crystal & symmetry & case & method & remark & result \\
\hline
orthorhombic Co5Si3 & Cmmm, No. 65 & - & PET-OMat-S (machine-learned potential) & - & energy of formation -0.5 eV/atom \\
tetragonal As2GaNi7 & I4/mmm, No. 139 & - & PET-OMat-S (machine-learned potential) & without LO-TO splitting & top optical phonon 285 cm-1 \\
monoclinic Mg5Pd6Sn & P2/m, No. 10 & substitutional gold on the palladium site (next to 7 Mg, 6 Pd and 1 Sn), sublattice concentration 1/12 & optB86b-vdW & doubtful: it includes the strain energy of another functional's geometry & substitution energy 0.3 eV \\
FePdNi & I4mm & (100) surface, 3.9 Å film & DFT-PBEsol & - & net moment 1.4 μB/atom \\
trigonal Al5As6In & P31m, No. 157 & - & HISS & - & computed band gap 2.6 eV \\
orthorhombic AuNi8Pt8Sc4Zn3 & Fmm2, No. 42 & - & DFT (r2SCAN) & - & energy of formation -0.6 eV/atom \\
tetragonal AgRh2Sn2 & P4/mbm, No. 127 & - & hybrid DFT (HSE06) & - & density of states within about 0.2 eV of the Fermi level 0.225 states/eV per atom \\
OsO2Cl2 & I4/mmm & sheet, 2 layers & r2SCAN+D3(BJ) & - & mean distance to the nearest neighbour 2.035 Å; height between the outermost atoms 11.69 Å; mean spacing of the layers 7.061 Å \\
orthorhombic AtBr3 & Cmc21, No. 36 & - & DFT (LDA) & - & energy of formation -0.5 eV/atom \\
monoclinic Al2S2Se & C2/m, No. 12 & two-dimensional crystal, N = 4 layers & HSE06+D3 & - & mean distance to the nearest neighbour 2.287 Å; height between the outermost atoms 17.45 Å; mean spacing of the layers 4.909 Å \\
AuAl & Pnma & Ga substituting for Au, 6.25% Ga & DFT (r2SCAN) & doubtful: the cells may differ in a second way, such as a distortion that only some of them made, so their differences needn't come from the stated change & lattice constant a 6.425 Å; lattice constant b 3.395 Å; lattice constant c 6.299 Å; mean distance from the doped site to its 10 nearest neighbours 2.830 Å; change in volume per atom -0.543 % \\
monoclinic Bi2Cd9Mg6Se13 & Cm, No. 8 & middle pair & DFT (r2SCAN) & - & lattice constant a 13.89 Å; lattice constant b 13.13 Å; lattice constant c 10.39 Å; shortest distance between the two Bi atoms 6.125 Å \\
trigonal AlIn5Sb6 & P3m1, No. 156 & neutral lithium in an interstitial position, 36-atom simulation cell & DFT (r2SCAN) & - & largest shift of a host atom 0.103 Å \\
tetragonal BGePSi & P-4, No. 81 & - & DFT (r2SCAN) & - & mean electron mass 0.31 m_e \\
CaY2Se4 & P2/m & Sb substituting for Se (4-fold site), 1 in 16 & DFT (LDA) & doubtful: the moment doesn't fit the electron count, so bands are partly filled on this k-mesh & net spin moment of the cell 0.872 μB; largest spin moment on one atom 0.209 μB \\
orthorhombic Au5Pt & Cmmm, No. 65 & (010) surface plane, 17.9 Å thick film & HSE03 & doubtful: the k-mesh, or the interpolation on it, may be too coarse & density of states within about 0.2 eV of the Fermi level 0.241 states/eV per atom \\